Calculated properties

Task: estimate the Boltzmann equation in PET-MAD, on a structure that the potential relaxed and DFT didn't result for HgIn2Te4 (R3) (temperature: 300).
Answer: isotropic average of the lattice thermal conductivity κl at 300 K from MLP-based BTE calculations 0.97 W/mK, lattice thermal conductivity (LTC) along the highest-LTC direction, MLFF-based BTE, 300 K 1.10 W/mK, κL along the lowest-κ direction at 300 K (MLIP, BTE) 0.91 W/mK, κL,max/κL,min at 300 K (MLIP, BTE) 1.21, directionally averaged lattice thermal conductivity κL of the isotopically pure crystal at 300 K from the phonon BTE with an ML potential 0.97 W/mK and avg. phonon linewidth/frequency (300 K, BTE, ML potential) 2.08 %

Task: estimate the HSEsol result for InS9 (P-3).
Answer: formation energy -0.08 eV atom⁻¹

Task: estimate the r2SCAN result for the (0001) surface of La3MgSb5 (P63/mcm).
Answer: surface energy σ 0.53 J m⁻²

Task: estimate the r2SCAN result for V3Cr3C (Fd-3m).
Answer: net magnetic moment μ 0.00 μ_B/atom

Task: estimate the r2SCAN result for the (120) surface of Zr2O (Pnnm).
Answer: surface energy σ 1.77 J m⁻²

Q: What does Boltzmann equation in PET-MAD, on a structure that the potential relaxed and DFT didn't give for AgInTeSe (Pna2_1) (temperature: 300)?
A: The off-diagonal fraction κOD/κL at 300 K (phonon Boltzmann transport, MLFF) is 8.99 %, the relative contribution of four-phonon processes to the scattering of heat-carrying modes at 300 K, from the Boltzmann transport equation with a machine-learned potential is 25.4 %, the cutoff MFP giving half of the total lattice thermal conductivity at 300 K by the BTE with a machine-learned force field is 69.1 nm, the κL along a at 300 K (MLIP, BTE) is 1.03 W/mK, the κph,b (300 K, MLIP + BTE) is 1.01 W/mK and the lattice contribution to the c-axis thermal conductivity at 300 K from Boltzmann transport theory with a machine learning potential (MLP) is 1.22 W/mK.

Q: What does r²SCAN+rVV10 give for Cu2Be13Te14 (Pm)?
A: The mass per unit volume is 5.26 g/cm^3, the formation energy ΔEcp relative to the most competing phases is 29 meV atom⁻¹ and the cohesive energy is 3.63 eV atom⁻¹.

Task: estimate the G0W0@r²SCAN (with r²SCAN's spin-orbit coupling added) result for Sr2Ge (Fm-3m).
Answer: calculated G0W0+SOC direct band gap 0.98 eV and smallest vertical gap minus band gap by single-shot GW including spin-orbit effects 0.00 eV

Task: estimate the r2SCAN result for a (211)-oriented MgMnB4 surface (Pbam).
Answer: surface energy σ 2.14 J m⁻²

Q: What does r2SCAN give for BeAl2C2 (P-4m2)?
A: The volume is 10.2 Å³ per atom.

Task: estimate the Meep, on r²SCAN result for Ta3WO (P4/mmm).
Answer: extinction ratio of the wire grid at 365 nm 34.1 dB and TM transmittance of the wire-grid polarizer at 365 nm 66 %

Q: What does r2SCAN give for a (100)-oriented Sr2TiTaO6 surface (Fm-3m)?
A: The surface energy σ is 1.34 J m⁻².